When an arsenic–oxygen defect pair (As(Ga)–O(As)) in gallium(III) arsenide (in the q = -1 charge state) is calculated with r²SCAN, the atoms-in-molecules (AIM) charge of one gallium atom 5.7 Å from the defect's center is 0.64 e.